r2SCAN on HSE06 geometries run on monoclinic ZrO2, La(Zr)-H(i) associate, charge +1, spin 1/2, about C1 symmetry, nucleus: Zr with 7 O at 2.01 to 2.37 Å, 2.13 Å from the atom with the most spin (remark: a lower, rearranged state exists; the isotropic part is numerically unsure by about 3 MHz; the isotropic part lacks core polarization; in a test radical the isotropic part was over 25% off the all-electron value) finished: isotropic component of the ⁹¹Zr hyperfine tensor = 11.7 MHz
DD-PBE0 on HSE06 geometries run on ZrSiO4 (space group I41/amd), vacancy of O next to a vacancy of Si, charge -1, spin 1/2, about C1 symmetry, nucleus: Zr with 8 O at 2.07 to 2.28 Å, 2.07 Å from the atom with the most spin (remark: this charge is never the stable one; the isotropic part is numerically unsure by about 3 MHz; the isotropic part lacks core polarization) finished: isotropic component of the ⁹¹Zr hyperfine tensor = 2.65 MHz
HSE06 run on ordered Hf0.5Zr0.5O2 (space group Pc), F(O)-Sr(Hf) associate, polar orthorhombic phase, Hf and Zr in alternate (001) planes, charge 0, spin 1/2, on the O site with 2 Hf and 1 Zr at a mean 2.11 Å, about C1 symmetry, nucleus: Zr with 7 O at 2.06 to 2.21 Å, 3.18 Å from the atom with the most spin (remark: this charge is never the stable one; the defect's images may have set the spin's place; the isotropic part is numerically unsure by about 3 MHz; the isotropic part lacks core polarization) finished: isotropic component of the ⁹¹Zr hyperfine tensor = 6.27 MHz